Within Boltzmann equation in r2SCAN+U, YMoO3 (Pnma) is found to have a share of the lattice thermal conductivity that is tunnelling between modes at 300 K by the Boltzmann equation in r2SCAN+U of 29.00 % and a mean width of the phonons, as a share of their frequency, at 300 K by the Boltzmann equation in r2SCAN+U of 6.50 %.
Within r2SCAN+rVV10, the BaP$_4$Te$_2$ (101) surface (Pnma) (remark: may be polar) is found to have a surface energy of 0.50 J/m².
Ca$_2$BiO$_2$(AsO$_4$) (Cmc2$_1$) was studied in HSE06, where its calculated least direct gap equals 4.59 eV, its calculated band gap with spin-orbit coupling equals 4.19 eV, its density equals 5.13 g/cm³ and its energy above competing phases equals -26 meV/atom.
CsTlHg$_2$S$_4$ (I222) was studied in HSE06, where its volume equals 32.8 Å³ per atom.